β-Ga2O3 (C2/m), Fe on Ga's site next to interstitial H, charge 0, spin 2, on the Ga site with 6 O at a mean 2.00 Å, about C1 symmetry, nucleus: Fe with 6 O at 1.99 to 2.30 Å, part of the defect and with the most spin
functional: HSE06
remark: transition-metal guests' couplings missed their lab check; the orbital term is left out, and may be large
⁵⁷Fe Fermi contact coupling: -19.8 MHz
iron-57 axial hyperfine constant (A∥ − A_iso)/2: 5.90 MHz

wurtzite GaN (P63mc), As on N's site next to Fe on Ga's site, charge 0, spin 5/2, about C3v symmetry, nucleus: Fe with 3 N at 1.95 Å and 1 As at 2.30 Å, part of the defect and with the most spin
functional: PBEsol on HSE06 geometries
remark: transition-metal guests' couplings missed their lab check; the orbital term is left out, and may be large
⁵⁷Fe Fermi contact coupling: -8.37 MHz
iron-57 axial hyperfine constant (A∥ − A_iso)/2: -0.50 MHz